First-principles data

Within PBEsol on HSE06 geometries, Mg on the Si site paired with As on the Si site in 4H-silicon carbide (4H, charge state +1, S = 1, Si(h) and Si(k) sites, approx. Cs symmetry) is found to have a spin population summed over all As atoms of 0.00 electrons, a spin population summed over all C atoms of 1.78 electrons, a spin population summed over all Mg atoms of 0.08 electrons and a spin population summed over all Si atoms of 0.13 electrons.